Compound & Space group & Theory & Result & experiment \\
\hline
TaB6 & P63/mmc, No. 194 & r²SCAN & theoretical density 7.38 g/cc; E_compound − E_competing phases 380 meV atom⁻¹; atomisation energy per atom 6.41 eV per atom; density of states at the Fermi level 0.34 per eV per atom & - \\
Mn4FeSiB2 & I4/mcm, No. 140 & r²SCAN & theoretical density 6.66 g/cc; E_compound − E_competing phases 1 meV atom⁻¹; atomisation energy per atom 4.70 eV per atom; density of states at the Fermi level 0.41 per eV per atom & - \\
SrGaS3 & Cmmm, No. 65 & r²SCAN & theoretical density 3.72 g/cc; E_compound − E_competing phases 182 meV atom⁻¹; atomisation energy per atom 3.98 eV per atom & - \\
Pt3Se2 & C2/m, No. 12 & r2SCAN+rVV10 & theoretical density 13.38 g/cc; E_compound − E_competing phases 83 meV atom⁻¹; atomisation energy per atom 5.00 eV per atom; density of states at the Fermi level 0.72 per eV per atom & - \\
VOSe & C2/m, No. 12 & HSE06+D3 & theoretical density 5.11 g/cc & - \\
Sr2CoRh2 & P-3m1 & r²SCAN & theoretical density 5.09 g/cc; E_compound − E_competing phases 49 meV atom⁻¹; atomisation energy per atom 3.98 eV per atom; density of states at the Fermi level 0.77 per eV per atom & - \\
seifertite (SiO2) & Pbcn, No. 60 & r²SCAN & theoretical density 4.35 g/cc; E_compound − E_competing phases 201 meV atom⁻¹; atomisation energy per atom 6.27 eV per atom & density 4.3 g/cm³ (seifertite); SiO2 (cristobalite): cohesive energy 1845 kJ/mol \\
Cu2ZnGe2 & P3m1 & r²SCAN & theoretical density 6.81 g/cc; E_compound − E_competing phases 24 meV atom⁻¹; density of states at the Fermi level 0.19 per eV per atom & - \\